## polar orthorhombic (Pca21) Hf0.5Zr0.5O2 with Cr on 12.5% of the cation sites and compensating vacancies on 3.12% of the O sites, stress-free, one quasi-random Hf14Zr14Cr4O62 cell
r²SCAN+rVV10 results
crystallographic density: 7.804 g/cc
ω_eff of the polar phonons: 306 1/cm

## HfO2 with the monoclinic P21/c structure, Al acceptors on 6.25% of the cation sublattice, O-site vacancies (1.56%) providing charge compensation, -1% biaxial strain relative to the polar phase's (001) plane, lowest-energy orientation for this phase, one Hf30Al2O63 SQS cell
r²SCAN+rVV10 results
crystallographic density: 9.964 g/cc
ω_eff of the polar phonons: 351 1/cm

## P42/nmc-phase HfO2 (tetragonal), coherent with the (001) plane of the polar phase at -2% biaxial strain, in its own most stable orientation
r²SCAN+rVV10 results
crystallographic density: 10.669 g/cc
ω_eff of the polar phonons: 152 1/cm

## tetragonal (P42/nmc) ZrO2 with Yb on 6.25% of the cation sites and compensating vacancies on 1.56% of the O sites, stress-free, one quasi-random Zr30Yb2O63 cell
r²SCAN+rVV10 results
crystallographic density: 6.317 g/cc
ω_eff of the polar phonons: 227 1/cm